[diffusion Monte Carlo on cohesion (with LDA's fixed nodes, against r2SCAN)] Al4SiC4 [P63mc]: cohesive energy correction ΔE_coh from diffusion quantum Monte Carlo = 0.01 eV/atom
[diffusion Monte Carlo on cohesion (with LDA's fixed nodes, against r2SCAN)] antifluorite dicalcium silicide: cohesive energy correction ΔE_coh from diffusion quantum Monte Carlo = -0.20 eV/atom